Simulation summary

## La2AlSi (Amm2)
PET-OMat-S (machine-learned potential) results
bulk modulus: 52 GPa

## ordered Mg0.5Zn0.5Se0.5Te0.5 (R3m, #160)
PET-MAD-S 1.6 (machine-learned potential) results
bulk modulus: 43 GPa